First-principles data

[r2SCAN] Mg4NbRh5 (#83): incompressibility = 140 GPa
[r2SCAN] KBaSnNb3O9 (#156): incompressibility = 169 GPa
[r2SCAN] O3-NaRhO2 (#166): incompressibility = 135 GPa
[r²SCAN+rVV10] Sr3Ge2P2 (P21/m): incompressibility = 38 GPa
[r2SCAN] ordered Mg0.25Cd0.25Zn0.5P (#4): incompressibility = 71 GPa
[r2SCAN] ScSnS3 (P3112): incompressibility = 43 GPa
[r2SCAN] ordered Hf0.125Zr0.875O2 (#119): incompressibility = 190 GPa
[r²SCAN+U] MoF4 (Fdd2): incompressibility = 24 GPa
[r²SCAN+U] BeTi3B6O16 (#160): incompressibility = 211 GPa
[PBEsol] TiNbN (#123): incompressibility = 215 GPa
[r2SCAN] MgH2 (Pa-3): incompressibility = 59 GPa; vs expt.: MgH2 (PbO2 type): bulk modulus = 44 GPa
[r2SCAN] CdCl2-type NiO2: incompressibility = 66 GPa
[r2SCAN] Dy6WO12 (#14): incompressibility = 153 GPa
[r²SCAN+rVV10] ordered Ga0.2Al0.8As (#156): incompressibility = 77 GPa
[r²SCAN+rVV10] NbO2 (#12): incompressibility = 219 GPa; vs expt.: NbO2 (phase not stated): bulk modulus = 236 GPa (298 K, adiabatic)
[r2SCAN] Hf6MoN7 (R-3): incompressibility = 285 GPa